Calculated properties

With DFT (PBEsol), we obtain for Pt2Mo-type VNi2 a DOS within ~0.2 eV of E_F of 0.855 states/eV per atom and an average v_F of 3.479 10⁵ m/s.
Calculations on triclinic ordered BeZn0.5Cd1.5Te3 (space group P1) with DFT (PBEsol) yield a hole effective mass (harmonic mean over directions) of 0.233 m₀, a G_Hill of 21.22 GPa, a VRH Young's modulus of 55.44 GPa, a largest normal-mode wavenumber at the simulation cell's Brillouin-zone center of 457.2 cm^-1, a mixing energy relative to BeZn2Te3 and BeCd2Te3 in the Imm2 structure of 4.015 meV atom⁻¹ and a Poisson's ratio (Voigt–Reuss–Hill average) of 0.306.
Calculations on MnP-type NiSi (space group Pnma) with WC yield a DOS within ~0.2 eV of E_F of 0.244 states/eV per atom.
With MS2, we obtain for the (10-10) surface of layered hexagonal AlN (space group P63/mmc) (11.4 Å film) (remark: doubtful: it includes the strain energy of another functional's geometry) a surface energy σ of 2.0 J m⁻².
Calculations on a (11-20)-oriented hexagonal intermetallic HfGa surface (space group P-6m2) (10.9 Å film) with DFT (PBE) yield a DOS within ~0.2 eV of E_F of 0.822 states/eV per atom.
Calculations on a (0 1 0)-oriented orthorhombic intermetallic W5Mo surface (space group Cmmm) (9.0 Å film) with DFT (PBE) yield an E_vac − E_F of 4.8 eV.
With DFT (PBE), we obtain for a (1 1 0)-oriented tetragonal intermetallic PbBi surface (space group P4/mmm) (15.0 Å film) an E_vac − E_F of 3.9 eV.
Calculations on a (1 1 0)-oriented rock-salt lead selenide surface (space group Fm-3m) (4.4 Å film) with DFT-LDA yield a calculated smallest direct gap of 1.668 eV. Experiment gives bulk PbSe (rocksalt, Fm-3m) a smallest direct gap of 0.29 eV (300 K, direct).
With DFT (PBEsol), we obtain for a neutral missing C atom (v_C) (site 1 of 4) in monoclinic ordered Ge0.5Si4.5C2 (space group Cm) (42-atom cell) a DOS within ~0.4 eV of E_F of 0.153 states/eV per atom.
Calculations on HfWO5 (space group Cc) with DFT (PBE) (remark: doubtful) yield an electron effective mass m* of 1.27 m₀.
With PET-OMat-S (machine-learned potential), we obtain for orthorhombic intermetallic W2TaMo (space group Ama2) a cell volume per atom of 17 A^3/atom.
With PET-OMat-S (machine-learned potential), we obtain for a sheet of TiSnSSe3 (space group Cm) (1 layer) (remark: doubtful: it includes the strain energy of another functional's geometry) a ΔE_f of -0.7 eV/atom.
With DFT (PBE), we obtain for a (1 1 0)-oriented tetragonal ordered Hf0.5Zr0.5C surface (space group P4/mmm) (4.7 Å film) (remark: doubtful) a DOS within ~0.2 eV of E_F of 0.081 states/eV per atom.
With r2SCAN meta-GGA, we obtain for orthorhombic intermetallic Ru2CoCuAl2 (space group Cmmm) a DOS within ~0.2 eV of E_F of 0.705 states/eV per atom, a spin polarisation near the Fermi level of -30.80 % and a maximum spin magnetic moment on a single atom of 1.666 μ_B.
With TASK, we obtain for monoclinic ordered Hf0.5Zr0.5Ge0.5Si0.5O4 (space group Pm) an electron effective mass m* of 0.61 m₀.
With LAK, we obtain for ZrV2O6H2 (space group P-3m1) an electron effective mass m* of 1.51 m₀.